Computed values

Fe2CoPt (R3m) by EAM (force field) → wavenumber of the lowest-lying optical phonon at the Brillouin zone centre (negative if imaginary) 61.32 cm⁻¹
Ti2TaNbO8 (Pnc2) by MACE-MPA-0 (machine-learned potential) → wavenumber of the lowest-lying optical phonon at the Brillouin zone centre (negative if imaginary) 35.19 cm⁻¹
Zn2SSe (P3m1), at 3 GPa by r2SCAN+D3(BJ) → wavenumber of the lowest-lying optical phonon at the Brillouin zone centre (negative if imaginary) 44.44 cm⁻¹
LiF (I4/mmm) by DFT (LDA) → wavenumber of the lowest-lying optical phonon at the Brillouin zone centre (negative if imaginary) 189.6 cm⁻¹
Al2BN3, sheet, -2% biaxial strain in its plane by DFT-PBE → wavenumber of the lowest-lying optical phonon at the Brillouin zone centre (negative if imaginary) 108.4 cm⁻¹
Ce2RuAlO6 (P4/mmm) by MACE-MPA-0 (machine-learned potential) → wavenumber of the lowest-lying optical phonon at the Brillouin zone centre (negative if imaginary) -223.6 cm⁻¹
AlGaBi2 (P3m1) by PET-OMat-S (machine-learned potential) → wavenumber of the lowest-lying optical phonon at the Brillouin zone centre (negative if imaginary) 28.76 cm⁻¹
MoWCO (P3m1) by DFT-PBE → wavenumber of the lowest-lying optical phonon at the Brillouin zone centre (negative if imaginary) 87.95 cm⁻¹
WSSe, sheet, +1.5% biaxial strain in its plane by WC → wavenumber of the lowest-lying optical phonon at the Brillouin zone centre (negative if imaginary) 192.6 cm⁻¹
TaSbS5 (Cmcm) by SevenNet-l3i5 (machine-learned potential) → wavenumber of the lowest-lying optical phonon at the Brillouin zone centre (negative if imaginary) -113.1 cm⁻¹
In6AlN2As5 (Cm) by PET-OMat-S (machine-learned potential) → wavenumber of the lowest-lying optical phonon at the Brillouin zone centre (negative if imaginary) 40.16 cm⁻¹
Ba3RhNbO7 (I4mm) by MACE-MPA-0 (machine-learned potential) → wavenumber of the lowest-lying optical phonon at the Brillouin zone centre (negative if imaginary) -67.20 cm⁻¹